Computed values

At the r2SCAN level, amorphous Al0.7Si0.3O1.2N0.3 on monolayer WSe2 (remark: a learned potential made the glass; this method failed its lab check) shows an insulator density of 2.695 g/cc and an insulator ε∞ of 2.731.

According to r2SCAN+rVV10, Yb2CdSe4 (space group Fd-3m) has an average atomic basin volume of ytterbium from Bader analysis of 15.2 Å³, an average atomic basin volume of cadmium from Bader analysis of 22.3 Å³ and an average atomic basin volume of selenium from Bader analysis of 35.2 Å³.

According to r2SCAN+U shifted to the HSE06 gap, Sr5La5CuNi4O20 (space group P1) has an α_direct at λ = 589 nm of 23 per μm.

According to r2SCAN with HSE06 band edges, a fluorine antisite on the oxygen site in AuOF (space group R-3) (chemical potentials set by the host's decomposition products) has a formation energy with the Fermi level at midgap of 1.16 eV.

At the r2SCAN + spin-orbit coupling level, the Sc-Ta-Fe compound Sc2TaFe (space group P4mm) shows a tantalum orbital moment m_orb for S ∥ c of -0.050 Bohr magnetons and a local orbital moment on Ta for spin quantisation along the a axis of -0.016 Bohr magnetons.

At the r2SCAN level, dicobalt boride (space group I4/mcm) shows a hyperbolic bandwidth of 0.00 eV.

At the r2SCAN level, the 197Au Mössbauer spectrum of AgAuAl (space group Cmcm) shows a ΔEQ(Au) of 0.78 mm/s, a principal EFG component Vzz at the Au site of 6.93 ×10²¹ V/m² and an EFG asymmetry parameter η at the Au site of 0.62.

According to r2SCAN, CaCoIr (space group Imma) has a principal EFG component Vzz at the Ir site of -22.6 ×10²¹ V/m², an EFG asymmetry parameter η at the Ir site of 0.20, an absolute value of the nuclear quadrupole coupling constant of iridium of 445 MHz and a highest Ir NQR frequency of 224 MHz.

At the r2SCAN level, the 197Au Mössbauer parameters of Mn-Au-Zn compound MnAuZn3 (space group Cmcm) shows a ΔEQ(Au) of 0.81 mm/s, a principal EFG component Vzz at the Au site of 7.66 ×10²¹ V/m² and an EFG asymmetry parameter η at the Au site of 0.09.

According to r2SCAN+rVV10, silica (10-10) [P3221] covered by CuBS2 (101) [I-42d] has a shortest distance across the interface of 1.33 Å.

At the r2SCAN level, the magnesium nickel oxide MgNi2O3 (space group P-3m1) shows an antiferromagnetic ordering temperature of 223 K and a total magnon bandwidth W_mag of 102 meV.

According to r2SCAN+rVV10 with HSE06 band edges, the lead telluride (100) [Fm-3m]/SiC2N4 (100) [Pn-3m] interface (remark: this method missed its lab check) has a conduction band offset of the film with respect to the substrate of -3.12 eV.

At the r2SCAN + spin-orbit coupling level, TiNbMnRh (space group P4mm) shows a niobium orbital moment m_orb for S ∥ c of -0.006 Bohr magnetons, a manganese orbital moment m_orb for S ∥ c of 0.006 Bohr magnetons, a rhodium orbital moment m_orb for S ∥ c of 0.007 Bohr magnetons and a local orbital moment on Nb for spin quantisation along the a axis of 0.000 Bohr magnetons.

According to r2SCAN + spin-orbit coupling, FeWO4Cl (space group P4/nmm) has a m_orb(Fe) for M ∥ [110] of 0.014 Bohr magnetons and a m_orb(Cl) for M ∥ [110] of 0.005 Bohr magnetons.

According to r2SCAN, the Pd-Pt-Bi compound Pd2PtBi4 (space group R-3m) has a principal EFG component Vzz at the Pt site of -8.12 ×10²¹ V/m² and an EFG asymmetry parameter η at the Pt site of 0.00.

According to r2SCAN, calcium tartrate (space group C2221) (temperature: 300 K) has a percentage contribution of four-phonon processes to the scattering of heat-carrying phonons of 10 and a percentage contribution of tunneling to thermal conductivity of 18.

At the r2SCAN+rVV10 level, Ga2TeSeS (space group Cc) shows an RMS atomic displacement (Se, a axis, 298 K) of 0.140 Å, a u_rms(Se) along b at 298 K of 0.129 Å, a square root of the c-axis mean-square displacement (MSD) of Se at 298 K of 0.167 Å, an RMS atomic displacement (S, a axis, 298 K) of 0.102 Å, a u_rms(S) along b at 298 K of 0.120 Å and a square root of the c-axis mean-square displacement (MSD) of S at 298 K of 0.097 Å.

According to r2SCAN, the calcium platinum germanide Ca5Pt2Ge (space group I4/mcm) has a principal EFG component Vzz at the Pt site of -19.8 ×10²¹ V/m² and an EFG asymmetry parameter η at the Pt site of 0.17.

At the r2SCAN + spin-orbit coupling level, the strontium manganese niobium oxide Sr3Mn2NbO9 (space group P-3m1) shows an orbital moment of Mn with magnetisation in the [0.50 1 −0.96] direction of -0.010 Bohr magnetons.

At the r2SCAN level, K2HgO2 (space group I4/mmm) shows an absolute value of the nuclear quadrupole coupling constant of mercury of 751 MHz and a highest Hg NQR frequency of 375 MHz.

According to r2SCAN, PuIrIn5 (space group P4/mmm) has a principal EFG component Vzz at the Ir site of -1.36 ×10²¹ V/m², an EFG asymmetry parameter η at the Ir site of 0.00, an absolute value of the nuclear quadrupole coupling constant of iridium of 26.8 MHz and a highest Ir NQR frequency of 13.4 MHz.

According to HSE06, a nitrogen–nitrogen defect pair (N_O–N_O) in rhombohedral LAO has a (+1/0) donor level above the valence band of 2.48 eV, a donor ionization energy (+1/0) of 2.99 eV, a (0/−2) transition level above the valence band of 2.58 eV and a (0/−2) transition level below the conduction band of 2.88 eV.

According to r2SCAN, Cr2ZrO8 (space group Pmn21) has an RMS atomic displacement (Cr, a axis, 298 K) of 0.106 Å, a u_rms(Cr) along b at 298 K of 0.132 Å, a square root of the c-axis mean-square displacement (MSD) of Cr at 298 K of 0.130 Å, an RMS atomic displacement (Zr, a axis, 298 K) of 0.088 Å, a u_rms(Zr) along b at 298 K of 0.126 Å and a square root of the c-axis mean-square displacement (MSD) of Zr at 298 K of 0.105 Å.

According to r2SCAN, the Y-Co compound YCo5 (space group P6/mmm) has an E_form of -0.08 eV per atom.

At the r2SCAN level, Sr2Ca6IrPd (space group Fm-3m) shows a principal EFG component Vzz at the Sr site of 0.00 ×10²¹ V/m², a principal EFG component Vzz at the Ca site of -4.24 ×10²¹ V/m², an EFG asymmetry parameter η at the Ca site of 0.00, an absolute value of the nuclear quadrupole coupling constant of calcium of 4.18 MHz, a highest Ca NQR frequency of 0.896 MHz and a principal EFG component Vzz at the Ir site of 0.00 ×10²¹ V/m².

According to r2SCAN, Ca8NiZn2 (space group C2/m) has an absolute value of the nuclear quadrupole coupling constant of zinc of 4.53 MHz and a highest Zn NQR frequency of 1.32 MHz.

At the HSE06 level, the nickel palladium iodide NiPdI4 (space group C2/m) shows a calculated direct band gap of 1.03 eV.

According to r2SCAN with HSE06 band edges, a chlorine dopant on an oxygen site in strontium bismuth oxide Sr2Bi2O7 (space group Imma) (Wyck. 8h, x/a = 0, y/b = 0.09, z/c = 0.27, μi fixed by equilibrium with the decomposition phases) (remark: further charges may be stable) has a defect formation energy at the valence band maximum (q = +1) of 0.19 eV.

At the r2SCAN level, strontium dodecahydro-closo-dodecaborate (space group P31c) (temperature: 300 K) shows a percentage contribution of four-phonon processes to the scattering of heat-carrying phonons of 9 and a percentage contribution of tunneling to thermal conductivity of 8.

At the r2SCAN+rVV10 level, CdIn4As4S (space group R3m) shows a vib. free energy (200 K) of -2 meV per atom.

According to r2SCAN+rVV10, the 197Au Mössbauer parameters of rubidium gold thallium antimonide Rb3Au2TlSb2 (space group Pm) has a ΔEQ(Au) of -5.02 mm/s, a principal EFG component Vzz at the Au site of -47.2 ×10²¹ V/m² and an EFG asymmetry parameter η at the Au site of 0.12.

At the r2SCAN with HSE06 band edges level, an iron dopant on a calcium site in strontium calcium oxide Sr2CaO3 (space group P-3m1) (at the allowed chemical potentials that minimize its formation energy) shows a defect formation energy at the valence band maximum (q = +3) of -2.40 eV.